formula & case & method & remark & result \\
\hline
a-In–Ga–Zn–O with cation ratio In:Ga:Zn = 3:1:1 & O atom (bonded to 2 In and 1 Ga; 3.11 Å from the defect) at interstitial H (charge -1; as H on metal; nearest metals In at 2.0 Å, In at 2.0 Å, In at 2.8 Å, In at 2.9 Å and In at 3.0 Å) & HSE06 on r2SCAN geometries & such values missed their lab check; a learned potential made the glass; usually not the lowest form at this charge; includes a lasting rearrangement of the glass & ¹⁷O quadrupolar coupling constant C_Q 5.28 MHz \\
amorphous InGaZnO4 of low density (5.53 g/cm³) & O atom (bonded to 2 Ga and 1 Zn at 1.86 to 2.00 Å), defect-free, quenched sample 2 & r2SCAN & such values missed their lab check; a learned potential made the glass & ¹⁷O quadrupolar coupling constant C_Q 4.28 MHz; quadrupole asymmetry parameter η 0.61 \\